Q: What does ωB97M-V/SMD//B3LYP-D4 with no outer waters give for [GeF(OH)4]⁻(aq) (trigonal bipyramidal, singlet)?
A: The Wiberg index for the germanium–fluorine bond is 0.47, the minimum Ge–OH Wiberg bond order is 0.59 and the highest Wiberg bond index (WBI) between Ge and a hydroxide ligand is 0.70.